DFT results

| Crystal | Space group | Case | Method | Result |
|---|---|---|---|---|
| La₂Pd₃IrSn₄ | P-4m2 | - | rev-vdW-DF2 | electronic density of states near the Fermi level (within about 0.4 eV) 0.573 states/eV per atom |
| La3B2N4 | Immm | - | r²SCAN+SOC | electronic density of states near the Fermi level (within about 0.2 eV) 0.116 states/eV per atom |
| RhSnPb | Ima2 | - | LAK | theoretical band gap 0.00 eV |
| MgLa₂Al | P4/mmm | zinc on the aluminum site, substituted fraction x = 1/8 | DFT (r2SCAN) | ΔE_sub 0.09 eV |
| Mo₂SSeTe₂ | - | neutral tellurium vacancy (site 2 of 2) in a sheet, 36-atom simulation cell | TASK | theoretical largest spacing between adjacent energy levels near the Fermi level 1.117 eV; theoretical energy of the lowest unoccupied state relative to the highest occupied state 1.117 eV |
| BaCaMo₂O₈ | I-4 | - | PET-OMAD-S (machine-learned potential) | polycrystalline transverse sound velocity 2.469 km s⁻¹; Θ_D (elastic) 336.5 K |
| WMo₂ReSe₈ | Pm | 2D sheet, 3 ML | r²SCAN+D3(BJ) | workfunction 3.92 eV |
| PtCoO₂ | R-3m | lutetium on the platinum site, substituted fraction x = 1/7 | DFT (r2SCAN) | electronic density of states near the Fermi level (within about 0.4 eV) 0.230 states/eV per atom |